rev-vdW-DF2 predicts that Ti incorporated on the Zr sublattice in Ge2 Ta1 V2 Zr1 (P4mm) (sublattice concentration 1/4) (remark: doubtful: it includes the strain energy of another functional's geometry) has a substitution energy of 0.33 eV.
OFR2 gives Re incorporated on the Ca sublattice in Ca1 Ge2 O5 (P-1) (sublattice concentration 1/4) (remark: doubtful: it includes the strain energy of another functional's geometry) a substitution energy of 9.58 eV.
DFT-HSE06 gives I incorporated on the Te sublattice in Cl2 Hg3 Te2 (I2_13) (sublattice concentration 1/8) (remark: doubtful) a substitution energy of 1.30 eV.
SOGGA gives Cd substituting for Tl (site 1 of 2) in Tl6SI4 (P4/mnc) (1 in 24) (remark: doubtful: it includes the strain energy of another functional's geometry) a substitution energy of 1.14 eV.
PET-OMat-S (machine-learned potential) predicts that In incorporated on the Tl sublattice in F6 Pd1 Tl2 (P-3m1) (sublattice concentration 1/6) has a substitution energy of 0.38 eV.
SCAN+rVV10 predicts that O incorporated on the N sublattice (site 2 of 2) in Hf4 In1 N3 (P6_3/mmc) (sublattice concentration 1/18) (remark: doubtful: it includes the strain energy of another functional's geometry) has a substitution energy of -0.64 eV.
r2SCAN+D3(BJ) predicts that Zn incorporated on the Al sublattice in Al2 Mg2 Se5 (P-3m1) (sublattice concentration 1/8) has a substitution energy of 1.27 eV.
DFT-PBEsol predicts that Ge incorporated on the As sublattice in As1 N2 Sb1 Ti4 (P-6m2) (sublattice concentration 1/4) has a substitution energy of 0.71 eV.
DFT-r2SCAN gives S incorporated on the I sublattice in H1 I1 O1 Sr1 (P6_3mc) (sublattice concentration 1/8) a substitution energy of 2.34 eV.
N12 gives Si incorporated on the As sublattice in As1 La4 S2 Sn1 (P2/m) (sublattice concentration 1/4) (remark: doubtful: it includes the strain energy of another functional's geometry) a substitution energy of 1.86 eV.
r2SCAN+D4 predicts that Cl substituting for Br in Fr2LuAgBr6 (I4/mmm) (1 in 18) has a substitution energy of -0.36 eV.
r2SCAN+SOC predicts that Sn substituting for Al (next to 4 Sb) in In4Al3As2Sb5 (Cm) (1 in 9) (remark: doubtful: it includes the strain energy of another functional's geometry) has a substitution energy of 1.12 eV.
DFT-PBEsol gives Ge incorporated on the Ga sublattice in MAX-phase Ta2GaC (sublattice concentration 1/8) (remark: doubtful) a substitution energy of 0.17 eV.
r2SCAN+D3(BJ) gives Cl incorporated on the Te sublattice in stannite-type Cu2HgSnTe4 (sublattice concentration 1/16) a substitution energy of -0.35 eV.
DFT-r2SCAN gives K substituting for Rb in RbMo3S3 (P63/m) (1 in 4) a substitution energy of 0.11 eV.
r2SCAN+SOC predicts that Bi incorporated on the Y sublattice (site 2 of 2) in Sn1 Te2 Y3 (C2/m) (sublattice concentration 1/15) (remark: doubtful: it includes the strain energy of another functional's geometry) has a substitution energy of 2.88 eV.